First-principles data

Within r2SCAN+rVV10, HfZrTiN2 [Cm] (remark: doubtful: it includes the strain energy of another functional's geometry) is found to have a mixing enthalpy with respect to C2/m Zr<sub>2</sub>TiN<sub>2</sub> and C2/m Hf<sub>2</sub>TiN<sub>2</sub> of 2.618 meV/atom.